TiPt9Pd2 (P4/mmm), Cd substituting for Pd, 1 in 4 by r2SCAN+SOC => average DOS within approximately ±0.4 eV of the Fermi level 0.931 states/eV per atom
Ti2CSn (C2/m) by BEEF-vdW => average DOS within approximately ±0.4 eV of the Fermi level 0.668 states/eV per atom
VAuAg₂Se₄ (P4̄2m) by r2SCAN (remark: doubtful: the cell and its end members may not have kept one structure) => ΔE_mix vs. P4̄3m Au₃VSe₄ and P4̄3m Ag₃VSe₄ -0.402 meV atom⁻¹
Sc₈As₃PSe₄ (R3̄m) by HSE06 => average DOS within approximately ±0.4 eV of the Fermi level 0.327 states/eV per atom, ΔE_mix vs. R3̄m Sc₂AsSe and R3̄m Sc₂PSe 1.587 meV atom⁻¹
PbMg₂S₃(112̄0) surface (P3̄m1), film thickness 5.7 Å by WC (remark: doubtful: it includes the strain energy of another functional's geometry) => surface energy 0.97 J/m^2
ZnNiRhV(110) surface (P4mm), film thickness 5.7 Å by PBEsol => average DOS within approximately ±0.2 eV of the Fermi level 0.897 states/eV per atom
CuCoSr₂P₂(112̄0) surface (P6̄m2), film thickness 7.8 Å by r2SCAN => VBM depth below vacuum 2.93 eV
Ta₃B₂As (P6₃/mmc) by N12 => average DOS within approximately ±0.4 eV of the Fermi level 0.221 states/eV per atom
AgPt₁₂Mg₃ (P4/mmm), substitutional indium impurity at the magnesium site (InMg) (site 1 of 2), 1 in every 6 substituted by SevenNet-l3i5 (machine-learned potential) => substitution energy E_sub 0.77 eV
Co₄Fe₅(100) surface (I4/mmm), film thickness 8.4 Å by r2SCAN => magnetization M 2.45 μB/atom
GaPt₃Fe(010) surface (C2/c), film thickness 21.7 Å by r2SCAN => magnetization M 0.79 μB/atom
AlIn₂Sb₃(100) surface (Pmmn), film thickness 10.0 Å by HSE06 (remark: doubtful: it includes the strain energy of another functional's geometry) => surface energy 0.33 J/m^2